Simulation summary

r2SCAN gives an O atom (bonded to 3 In; 3.09 Å from the defect) at interstitial H (charge -1; as a hydroxyl; nearest metals Zn at 2.3 Å, Ga at 2.6 Å, In at 2.7 Å, In at 2.7 Å and In at 2.8 Å) in amorphous InGaZnO_x (In/Ga/Zn molar ratio 1/2/1) (remark: such values missed their lab check; a learned potential made the glass; metals trap two of the electrons, and in HSE06 such forms are almost never as stable as charge +1; includes a lasting rearrangement of the glass) a quadrupole coupling C_Q of ¹⁷O of 4.63 MHz and a field-gradient asymmetry η of 0.18.
LAK on r2SCAN geometries predicts that an O atom (bonded to 1 In and 2 Zn; 3.30 Å from the defect) at an O vacancy (charge 0; the missing O was bonded to 1 In, 1 Ga and 2 Zn; nearest metals Ga at 1.3 Å, Zn at 1.8 Å, Zn at 1.9 Å, In at 2.4 Å and In at 3.3 Å) in amorphous InGaZnO_x (In/Ga/Zn molar ratio 2/3/1) (remark: such values missed their lab check; a learned potential made the glass) has a quadrupole coupling C_Q of ¹⁷O of 3.86 MHz.
HSE06 on r2SCAN geometries predicts that an O atom (bonded to 3 Ga; 2.87 Å from the defect) at an O vacancy (charge 0; the missing O was bonded to 2 Ga and 1 Zn; nearest metals Ga at 1.6 Å, Ga at 1.6 Å, Zn at 2.3 Å, Ga at 2.9 Å and Ga at 3.2 Å) in amorphous gallium zinc oxide with an atomic Ga:Zn ratio of 5:1 (remark: such values missed their lab check; a learned potential made the glass) has a quadrupole coupling C_Q of ¹⁷O of 6.38 MHz.
r2SCAN gives an O atom (bonded to 4 Zn; 3.90 Å from the defect) at interstitial H (charge -1; as H on metal; nearest metals Zn at 1.7 Å, Zn at 1.7 Å, Zn at 2.6 Å, Zn at 2.7 Å and Zn at 2.9 Å) in amorphous indium zinc oxide with an atomic In:Zn ratio of 1:2 (remark: such values missed their lab check; a learned potential made the glass; usually not the lowest form at this charge; includes a lasting rearrangement of the glass) a quadrupole coupling C_Q of ¹⁷O of 1.11 MHz and a field-gradient asymmetry η of 0.15.
LAK on r2SCAN geometries gives an O atom (bonded to 1 In and 3 Zn; 2.59 Å from the defect) at interstitial H (charge -1; as H on metal; nearest metals Zn at 1.7 Å, In at 1.9 Å, In at 2.8 Å, Zn at 2.8 Å and Zn at 2.9 Å) in amorphous In-Zn oxide (In:Zn = 1:5) (remark: such values missed their lab check; a learned potential made the glass; usually not the lowest form at this charge; the sign means little, as η is near 1) a quadrupole coupling C_Q of ¹⁷O of -2.92 MHz.
LAK on r2SCAN geometries gives an O atom (bonded to 3 Ga; 3.13 Å from the defect) at an O vacancy (charge 0; the missing O was bonded to 2 In and 2 Ga; nearest metals In at 1.8 Å, Ga at 2.1 Å, Ga at 2.1 Å, In at 2.6 Å and Ga at 3.3 Å) in amorphous indium gallium oxide with an atomic In:Ga ratio of 1:2 (remark: such values missed their lab check; a learned potential made the glass) a quadrupole coupling C_Q of ¹⁷O of 4.82 MHz.
LAK on r2SCAN geometries predicts that an O atom (bonded to 4 In; 3.27 Å from the defect) at an O vacancy with one H 4.4 Å away (charge -1; as H on metal; the missing O was bonded to 2 In and 2 Zn; the metals nearest to the vacant site are In at 1.8 Å, In at 2.0 Å, Zn at 2.2 Å, Zn at 3.2 Å and In at 3.5 Å) in amorphous indium zinc oxide with an atomic In:Zn ratio of 2:1 (remark: such values missed their lab check; a learned potential made the glass; the structure isn't a minimum in HSE06; it may ionize in a larger cell; metals trap two of the electrons, and in HSE06 such forms are almost never as stable as charge +1) has a quadrupole coupling C_Q of ¹⁷O of 1.45 MHz.
HSE06 on r2SCAN geometries gives an O atom (bonded to 2 In and 1 Ga; to 3 In and 1 Ga without the defect; 2.91 Å from the defect) at an O vacancy holding one H (charge -1; as H on metal; the missing O was bonded to 2 In and 1 Ga; nearest metals Ga at 1.9 Å, In at 2.3 Å, In at 2.5 Å, In at 3.6 Å and Ga at 3.7 Å) in amorphous In-Ga oxide (In:Ga = 1:1) (remark: such values missed their lab check; a learned potential made the glass; it may ionize in a larger cell; metals trap two of the electrons, and in HSE06 such forms are almost never as stable as charge +1) a quadrupole coupling C_Q of ¹⁷O of 3.85 MHz.
r2SCAN predicts that an O atom (bonded to 2 Ga and 2 Zn; 3.33 Å from the defect) at an O vacancy holding two H (charge +2; as one H on metal and a hydroxyl; the missing O was bonded to 2 Ga and 1 Zn; nearest metals Ga at 1.9 Å, Ga at 1.9 Å, Ga at 3.5 Å, Zn at 3.8 Å and Ga at 3.8 Å) in amorphous gallium zinc oxide with an atomic Ga:Zn ratio of 1:1 (remark: such values missed their lab check; a learned potential made the glass; includes a lasting rearrangement of the glass) has a quadrupole coupling C_Q of ¹⁷O of -3.95 MHz and a field-gradient asymmetry η of 0.66.
LAK on r2SCAN geometries gives an O atom (bonded to 2 In and 2 Ga; 3.96 Å from the defect) at an O vacancy holding two H (charge +2; as one H on metal and a hydroxyl; the missing O was bonded to 2 In and 2 Zn; nearest metals In at 2.1 Å, In at 2.1 Å, Zn at 2.2 Å, Zn at 2.5 Å and Ga at 3.4 Å) in amorphous InGaZnO4 (cooled at 3 K/ps) (remark: such values missed their lab check; a learned potential made the glass) a quadrupole coupling C_Q of ¹⁷O of -2.20 MHz.
HSE06 on r2SCAN geometries predicts that an O atom (bonded to 3 In and 1 Ga; 2.79 Å from the defect) at an O vacancy (charge +2; the missing O was bonded to 3 In and 1 Ga; nearest metals In at 2.3 Å, Ga at 2.4 Å, In at 2.5 Å, In at 3.2 Å and Ga at 3.5 Å) in amorphous indium gallium oxide with an atomic In:Ga ratio of 2:1 (remark: such values missed their lab check; a learned potential made the glass) has a quadrupole coupling C_Q of ¹⁷O of -3.35 MHz.
r2SCAN gives an O atom (bonded to 4 Zn; 2.83 Å from the defect) at an O vacancy holding one H (charge +1; as H on metal; the missing O was bonded to 5 Zn; nearest metals Zn at 2.1 Å, Zn at 2.1 Å, Zn at 2.4 Å, Zn at 2.4 Å and Zn at 2.8 Å) in amorphous gallium zinc oxide with an atomic Ga:Zn ratio of 1:5 (remark: such values missed their lab check; a learned potential made the glass) a quadrupole coupling C_Q of ¹⁷O of 2.66 MHz and a field-gradient asymmetry η of 0.14.